Simulation summary

Task: estimate the r²SCAN+rVV10//rev-vdW-DF2 result for the reaction Al(C2H5)(Cp)* → Al(C2H5)* + (Cp)* on Al/Ni-terminated NiAl(110) (remark: the same calculation in rev-vdW-DF2 missed its lab check; no saddle was found on the path).
Answer: maximum energy along the proposed reaction path, relative to the adsorbed reactant 0.15 eV

Task: estimate the RPBE//rev-vdW-DF2 result for Sc(cyclo[CCHCHCHCH])Cp2 adsorbed on Sc/Si-terminated ScSi(010) (axes c < a < b) (remark: the same calculation in rev-vdW-DF2 missed its lab check).
Answer: E_form (ref. Sc(s), CH4(g), H2(g)) 16.93 eV

Q: What does scalar-relativistic r²SCAN give for the Ar + Cs system (two neutral atoms in free space) (lowest electronic state found, classical scattering, repulsive part of the potential, vs. center-of-mass energy) (remark: not checked against measurements)?
A: The diffusion cross section at 100 eV is 5.27 Å², the diffusion cross section at 300 eV is 3.01 Å², the diffusion cross section at 1000 eV is 1.45 Å² and the diffusion cross section at 3000 eV is 0.701 Å².

Task: estimate the LAK on r²SCAN geometries result for an O atom (bonded to 2 In and 2 Zn; 3.92 Å from the defect) at an O vacancy holding one H (charge +1; as H on metal; the missing O was bonded to 2 In and 2 Zn; nearest metals Zn at 2.0 Å, Zn at 2.1 Å, In at 2.1 Å, In at 2.4 Å and Zn at 3.4 Å) in indium zinc oxide (amorphous, 1 In per 2 Zn) (remark: such values missed their lab check; a learned potential made the glass).
Answer: nuclear quadrupole coupling constant C_Q of ¹⁷O -1.75 MHz